Computed values

| Compound | Space group | System | Method | K$_0$ [GPa] |
|---|---|---|---|---|
| ZrPt$_2$NiGe$_4$ | Pm | - | PET-OMat-S (machine-learned potential) | 120 |
| Be12Ta | I4/mmm | - | PET-OMat-S (machine-learned potential) | 136 |
| K2YTe2F | Cmmm | - | PET-MAD-S 1.6 (machine-learned potential) | 36 |
| TaSi$_5$Ge$_6$ | C2 | - | PET-OMAD-S (machine-learned potential) | 76 |
| Zn5S3SeTe | C222 | - | PET-OMAD-S (machine-learned potential) | 67 |
| SiSn | F-43m | - | GFN1-xTB (tight binding) | 64 |
| SiSe$_2$ | I$\bar{4}$2d | on the lattice of GeSe2 | PET-OMat-S (machine-learned potential) | 13 |
| Sc3Y2N5 | I4/mmm | - | PET-OMat-S+D3(BJ) (machine-learned potential) | 180 |